Co on Al's site in luzonite Ga3AlAs4 (P-43m) (an ordered alloy) was studied in DFT (r2SCAN), where its shortest Co–As separation, defect charge 0 equals 2.34 Å, its magnitude of the Co displacement from its lattice site for defect charge 0 equals 0.00 Å, its shortest Co–As separation, defect charge -1 equals 2.37 Å and its magnitude of the Co displacement from its lattice site for defect charge -1 equals 0.00 Å.